Within r2SCAN, orthorhombic La2O4SeSi (space group Pbcm) is found to have a dE_g/dP of 37.7 meV/GPa, a calculated slope of Eg versus the natural logarithm of volume of -3.90 eV, a calculated logarithmic volume derivative of the minimum direct bandgap of -4.68 eV and a bulk modulus (K) of 103 GPa.
tetragonal CrGeNbO6 (space group P42nm) was studied in r2SCAN+U, where its dE_g/dP equals -12.3 meV/GPa, its calculated slope of Eg versus the natural logarithm of volume equals 2.84 eV, its calculated logarithmic volume derivative of the minimum direct bandgap equals 2.03 eV, its logarithmic volume derivative of the magnetic moment equals 0.20 and its bulk modulus (K) equals 231 GPa.
Within r2SCAN, trigonal BaMgNa2O8P2 (space group P-3m1) is found to have a dE_g/dP of 72.9 meV/GPa, a calculated slope of Eg versus the natural logarithm of volume of -6.49 eV, a calculated logarithmic volume derivative of the minimum direct bandgap of -5.80 eV and a bulk modulus (K) of 89.0 GPa.
rhombohedral AcClHI (space group R3m) was studied in r2SCAN+rVV10, where its dE_g/dP equals -59.1 meV/GPa, its calculated slope of Eg versus the natural logarithm of volume equals 1.15 eV, its calculated logarithmic volume derivative of the minimum direct bandgap equals 1.03 eV and its bulk modulus (K) equals 19.4 GPa.
orthorhombic CsHg2Se4Tl (space group I222) was studied in r2SCAN+rVV10, where its dE_g/dP equals -92.8 meV/GPa, its calculated slope of Eg versus the natural logarithm of volume equals 1.56 eV, its calculated logarithmic volume derivative of the minimum direct bandgap equals 1.37 eV and its bulk modulus (K) equals 16.8 GPa.
Within r2SCAN+rVV10, hexagonal GaS (space group P-6m2) is found to have a dE_g/dP of -168 meV/GPa, a calculated slope of Eg versus the natural logarithm of volume of 4.80 eV, a calculated logarithmic volume derivative of the minimum direct bandgap of 1.11 eV and a bulk modulus (K) of 28.6 GPa. In the lab, GaS (P63/mmc) shows a bulk modulus of 37 GPa.
Ca2YNbO6 (space group P21/c) was studied in r2SCAN, where its dE_g/dP equals 12.5 meV/GPa, its calculated slope of Eg versus the natural logarithm of volume equals -1.89 eV, its calculated logarithmic volume derivative of the minimum direct bandgap equals -1.74 eV and its bulk modulus (K) equals 151 GPa.
tetragonal P2S8Ti (space group P-4n2) was studied in r2SCAN+rVV10, where its dE_g/dP equals -126 meV/GPa, its calculated slope of Eg versus the natural logarithm of volume equals 1.95 eV, its calculated logarithmic volume derivative of the minimum direct bandgap equals 1.95 eV and its bulk modulus (K) equals 15.4 GPa.
C4H12N4O6 (space group C2/c) was studied in r2SCAN+rVV10, where its dE_g/dP equals -22.4 meV/GPa, its calculated slope of Eg versus the natural logarithm of volume equals 0.35 eV, its calculated logarithmic volume derivative of the minimum direct bandgap equals 0.35 eV and its bulk modulus (K) equals 15.6 GPa.
Zn2ZrF8 (space group C2/m) was studied in r2SCAN, where its dE_g/dP equals 22.3 meV/GPa, its calculated slope of Eg versus the natural logarithm of volume equals -1.48 eV, its calculated logarithmic volume derivative of the minimum direct bandgap equals -0.69 eV and its bulk modulus (K) equals 66.1 GPa.
CaGeO3 (space group C2/c) was studied in r2SCAN, where its dE_g/dP equals 40.1 meV/GPa, its calculated slope of Eg versus the natural logarithm of volume equals -3.68 eV, its calculated logarithmic volume derivative of the minimum direct bandgap equals -3.65 eV and its bulk modulus (K) equals 91.7 GPa. Experiment gives CaGeO3 (perovskite, Pnma) a bulk modulus of 198 GPa (isotropic aggregate).
monoclinic OsSbSe (space group P21/c) was studied in r2SCAN, where its dE_g/dP equals 13.1 meV/GPa, its calculated slope of Eg versus the natural logarithm of volume equals -1.91 eV, its calculated logarithmic volume derivative of the minimum direct bandgap equals -2.23 eV and its bulk modulus (K) equals 146 GPa.
rhombohedral B9BaNaO15 (space group R3c) was studied in r2SCAN, where its dE_g/dP equals 76.9 meV/GPa, its calculated slope of Eg versus the natural logarithm of volume equals -3.71 eV, its calculated logarithmic volume derivative of the minimum direct bandgap equals -3.71 eV and its bulk modulus (K) equals 48.3 GPa.
alpha-Cl4Th was studied in r2SCAN+rVV10, where its dE_g/dP equals 12.5 meV/GPa, its calculated slope of Eg versus the natural logarithm of volume equals -0.36 eV, its calculated logarithmic volume derivative of the minimum direct bandgap equals -0.40 eV and its bulk modulus (K) equals 28.5 GPa.
Within r2SCAN+rVV10, monoclinic CdCs2I4 (space group P21/m) is found to have a dE_g/dP of -156 meV/GPa, a calculated slope of Eg versus the natural logarithm of volume of 1.60 eV, a calculated logarithmic volume derivative of the minimum direct bandgap of 1.60 eV and a bulk modulus (K) of 10.3 GPa.
Within r2SCAN+rVV10, orthorhombic Ba2HfSSe3 (space group Immm) is found to have a dE_g/dP of -30.2 meV/GPa, a calculated slope of Eg versus the natural logarithm of volume of 1.73 eV, a calculated logarithmic volume derivative of the minimum direct bandgap of 2.77 eV and a bulk modulus (K) of 57.2 GPa.